Q: What does r²SCAN give for a Zn atom (bonded to 4 O; 2.04 Å from the defect) at an O vacancy holding one H (charge +1; as H on metal; the missing O was bonded to 2 Ga and 1 Zn; nearest metals Zn at 2.0 Å, Ga at 2.5 Å, Ga at 3.3 Å, In at 3.6 Å and In at 3.7 Å) in a-InGaZnO₄ (low density, 4.75 g/cc) (remark: such values missed their lab check; a learned potential made the glass; includes a lasting rearrangement of the glass)?
A: The C_Q(⁶⁷Zn) is -32.0 MHz and the ηQ is 0.79.